Calculated properties

an intermediate of the gas-phase ligand exchange Ta(CH3O)5 + BH3 → TaH(CH3O)4 + BH2OCH3, singlet, with both the old and the new bonds by ωB97X-D3(BJ) -> Ta-O bond length (bond that breaks during the reaction) 2.11 Å, Ta-O MBO (bond broken on reaction) 0.51, B-H bond length (bond that breaks during the reaction) 1.28 Å, B-H MBO (bond broken on reaction) 0.66, r_Ta–H (bond formed during the reaction) 2.05 Å, bond order (Mayer) of the Ta–H bond formed on going from reactants to products 0.32
bare copper(111), trichloro(propyl)silane adsorbed, 10 Pa gas pressure, 0.88 nm² cell by transition-state theory on optB88-vdW//r²SCAN+rVV10 (remark: not checked against measurements) -> lg θ_eq for molecular adsorption at 250 °C, with no reactions considered -6.5
[Pd(H₂O)₄]²⁺(aq) + NH₂OH(aq) ⇌ [Pd(NH₂OH)(H₂O)₃]²⁺(aq) + H₂O, ligand, in any protonation state: hydroxylamine by ωB97M-V/SMD//B3LYP-D4 with 12 explicit outer waters plus a DLPNO-CCSD(T) correction found without them (remark: the same calculation in ωB97M-V/SMD missed its lab check; the method's mean absolute error on like measurements is 2.3 log units; a structure keeps a stray imaginary mode) -> lg K for complex formation at 25 °C 10.5
gaseous Pt(iPr-amd)2, iPr-amd: N,N'-diisopropylacetamidinato by PBE0-D3(BJ) -> permanent dipole moment 0.74 D, HOMO level -4.71 eV, computed energy difference between the LUMO and the HOMO 4.48 eV, zero-point vibrational energy (ZPVE) 1287.6 kJ/mol, standard entropy S° at 298 K 746 J/(mol K), harmonic wavenumber of the strongest infrared band 1577 cm^-1
otherwise H-terminated Si(001)-2×1, cell's unreacted Si-H bonds (14, held in place) around the step Cl* + H* → HCl(g) (with one atom from each of two neighbouring top atoms that aren't dimerised (SiH-Cl and GeH-H); each site atom also has an outer H), A_cell = 2.4 nm² by PBEsol Born charges (remark: not checked against measurements; the product may have lower forms; rough, from few k-points) -> ΣI_IR of their stretches (after the step, E ∥ surface normal) 187 km/mol
α-cristobalite SiO2(101) with 4.9 single silanols per nm², Hf atom (in Br2H2HfN; bonded to N and 2 Br, and to 2 O of the surface) of the adsorbed product of the step O-HfBr3* + NH3 → O-HfBr2(NH2)* + HBr (earlier: HfBr4 binds at O-H and loses Br as HBr), coverage 0.61 per nm² by r²SCAN on r²SCAN+rVV10 geometries (remark: the product may have lower forms) -> Bader charge on Hf in the ground state 2.43 e, net Bader charge of the core-ionized hafnium atom, core-hole charge included 2.45 e, Bader electrons gained by the adsorbate upon core-hole creation (overestimates the charge transfer) 0.29
3C-SiC (F-43m) with As on 6.25% of the Si sites (3.0×10²¹ cm⁻³), periodic array of neutral dopants, at the undoped r2SCAN lattice, no spin-orbit coupling by r2SCAN meta-GGA (remark: the same calculation in HSE06 missed its lab check) -> computed bandgap shift of the undoped host with the same number of added electrons and a uniform compensating background -0.027 eV, m*_e,opt of the undoped host at matched carrier density with jellium compensation 0.411 m_0, unscreened Drude plasma energy with the dopants replaced by jellium at the same free-electron density 3.18 eV
breaking of the Si-Ge bond in a cluster model of SiGe, SiH₃-GeH₃, on reaction with F⁻ in the aqueous phase, explicit solvation by 3 further H2O, 1 mol dm⁻³ etchant, by an associative mechanism by B3LYP-D4/C-PCM (remark: this method missed its lab check; ωB97M-V's barriers for Ge and SiGe are far above those from measured etch rates) -> ΔG(lower → upper point) at T = 25 °C using the barrier-determining pair from ωB97M-V 90.5 kJ/mol
adsorbate-free Ge(100) with buckled Ge-Ge dimers in a p(2×2) arrangement, surface Ge atom (bonded to 3 Ge, and to N of the adsorbate; 0.6 Å below the adsorbate-free surface's top heavy atom) beside intact adsorbed pyridine, surface coverage 0.78 nm⁻² by PBEsol ΔSCF on r²SCAN+rVV10 geometries (remark: a 3p hole stands in for the 3d one) -> Ge 3d5/2 binding energy (referenced to the vacuum level of the adsorbate-free surface, calibrated to one measured line) 34.14 eV, binding energy offset of the germanium 3d5/2 photoemission peak from the substrate's own peak 0.32 eV
amorphous InGaZnO₄ with a low mass density of 5.24 g cm⁻³, H atom (neighbours Ga at 1.60 Å (which has 3 O), Zn at 1.93 Å (3 O); nearest O at 2.69 and 2.72 Å) at an O vacancy holding two H (charge +1; as two H on metals; the missing O was bonded to 2 Ga and 2 Zn; nearest metals Ga at 1.8 Å, Zn at 2.1 Å, Ga at 2.7 Å, Zn at 3.0 Å and Zn at 3.6 Å) by HSE06 on r²SCAN geometries (remark: a learned potential made the glass; the structure isn't a minimum in HSE06; this form is never the stable one in HSE06) -> ¹H a_iso 5.2 MHz, principal ¹H hyperfine coupling constant of least magnitude 3.5 MHz, principal ¹H hyperfine coupling constant of intermediate magnitude 3.6 MHz, ¹H hyperfine coupling tensor principal component (largest in magnitude) 8.6 MHz
twin boundary on (32-51) in WC-type TaN by r2SCAN meta-GGA (remark: not checked against measurements) -> work of separation (W_sep) 3.75 J m⁻²
single Sb atom on S-deficient freestanding monolayer 1T-HfS₂, with a closest pair of S atoms removed from the top and bottom surfaces, where the adatom comes to rest by r²SCAN+rVV10 (remark: this method missed its lab check) -> out-of-plane distance from the centre plane of the sheet 1.93 Å
hydroxylated α-Al2O3(0001), with 15.3 bridging OH per nm², Hf atom (in Br3Hf; bonded to 3 Br, and to 3 O of the surface) of the adsorbed product of the step O-H* + HfBr4 → O-HfBr3* + HBr, coverage 0.73 per nm² by HSE06 ΔSCF on r²SCAN+rVV10 geometries (remark: not checked against measurements; the product may have lower forms; less sure for a transition metal in a compound) -> shift in Hf 4f7/2 core ionisation energy relative to hafnium attached to 4 Br in HfBr₄ gas -2.85 eV
amorphous Al₂SiO₅ network, reaction Si-O + NH3 → Si-NH2 + H-O of one molecule with one Si-O bond, arithmetic mean across 3 typical bonds by r²SCAN on r²SCAN+rVV10 geometries (remark: barely checked against measurements; a learned potential made the glass; probably about 0.2 eV too low, to judge by coupled cluster on molecules; the search is unsure in glasses with a metal; at some sites the attacked bond doesn't fully break; includes the molecule's move from another atom, where it may react more easily; at some sites a higher saddle may lie on the way) -> barrier to reaction from the molecule's energetically most favourable state beside the bond 2.54 eV
regular germanium-germanium bond near the interface of GeO₂ on Ge(001), 1.1 Å into the Ge from interface 1, total charge 0, reaction: Ge-Ge + HF → Ge-F + H-Ge by r²SCAN+rVV10 (remark: one path at one site in one model; not checked against measurements) -> energy of reaction (final minus initial state) 1.26 eV
gaseous Ti(NEtMe)3⁺, singlet, rearranged, cation of: tris(ethylmethylamido)titanium by ωB97X-D3(BJ) -> net Hirshfeld charge on the Ti atom 0.52 e
gas-phase dissociation MoCp(allyl)(CO) → MoCp(CO) + allyl by PBE0-D3(BJ)//ωB97X-D3(BJ) (remark: not checked against measurements; a ground state's spin is unsure) -> BDE(0 K) 3.31 eV
bare ruthenium(0001), (cyclopentadienyl)tris(dimethylamido)hafnium adsorbed on a full inhibitor layer of iodoethane (bound by EtI → C2H4* + I* + ½ H2; 2.5 per nm²), less one molecule per cell,, slab cell with a surface area of 1.57 nm² by transition-state theory on r²SCAN+rVV10 (remark: not checked against measurements; with estimated vibrations) -> activation energy for molecular desorption from the Arrhenius equation at 250 °C 2.26 eV, log10 A (s⁻¹), molecular desorption, 250 °C 23.9, log10 k_des (k_des in s⁻¹) for desorption of the intact molecule at 150 °C -3.1, log10 k_des (k_des in s⁻¹) for desorption of the intact molecule at 250 °C 2.1, log10 k_des (k_des in s⁻¹) for desorption of the intact molecule at 350 °C 5.5
Zr₂SbP in No. 194, r2SCAN-relaxed structure by DFT (PBEsol) -> ballistic conductance per unit area across the (0001) plane 0.163 ×10¹⁵ S/m², ballistic conductance per unit area across the (10-10) plane 0.197 ×10¹⁵ S/m², ballistic conductance per unit area across the (11-20) plane 0.200 ×10¹⁵ S/m², ballistic conductance per unit area across the (10-11) plane 0.197 ×10¹⁵ S/m²
β-silicon nitride, gold interstitial (Auᵢ), global-minimum configuration found for each charge state by r2SCAN meta-GGA (remark: not checked against measurements) -> trap level E_t − E_v (0/1+) 2.51 eV, linear pressure coefficient of ε(+1/0) − E_VBM 4 meV/GPa, pressure dependence of the (+1/0) level depth below E_C, d(E_C − E_T)/dP 11 meV/GPa
amorphous In-Ga-O (In:Ga = 1:2) by r2SCAN meta-GGA (remark: a learned potential made the glass; not checked against measurements) -> mean conduction-band effective mass 0.251 m_0
amorphous In-Ga-Zn-O (In:Ga:Zn = 4:1:1), O atom (bonded to 4 In; 2.92 Å from the defect) at interstitial H (charge +1; as a hydroxyl; nearest metals In at 2.7 Å, Ga at 2.7 Å, In at 2.7 Å, In at 2.8 Å and In at 2.9 Å) by LAK on r²SCAN geometries (remark: such values missed their lab check; a learned potential made the glass) -> ¹⁷O QCC (C_Q) 1.03 MHz
tetragonal (P42/nmc) phase of Hf₀.₅Zr₀.₅O₂ doped with Ca on 3.12% of cation sites, with 1.56% of the O sites vacant for charge compensation, in-plane cell vectors of the polar phase's (111) plane scaled by -3% biaxial strain, own orientation of lowest energy, one special quasi-random Zr₁₆Hf₁₅CaO₆₃ cell by DFT (PBEsol) (remark: not checked against measurements; the tetragonal cell is distorted, and is tetragonal only on average) -> direction-averaged optical permittivity 5.10
gaseous SiHClBrI, name: bromochloroiodosilane by r²SCAN-D4//ωB97X-D3(BJ) -> IP_ad 9.57 eV